Simulation summary

According to r2SCAN+rVV10, ordered Rb0.5K0.5YbP (P4mm) has a centroid of the occupied Yb 4f PDOS (E_VBM = 0) of -0.08 eV, a 3p-projected electron count per P site in the occupied bands of 4.2 and a centroid of the occupied P 3p PDOS (E_VBM = 0) of -2.70 eV.
According to r²SCAN, Gd2OS2 (P2_1/c) has a 3p-projected electron count per S site in the occupied bands of 4.7 and a centroid of the occupied S 3p PDOS (E_VBM = 0) of -1.70 eV.
According to r²SCAN, SrMg3Pt (P21/m) has a worst-axis resistivity scaling figure of merit ρ0 × λ of 24.1 ×10⁻¹⁶ Ω m².
According to r²SCAN, Mg3Ag3Zn2 (Immm) has a volume per atom of 17.1 Å3/atom.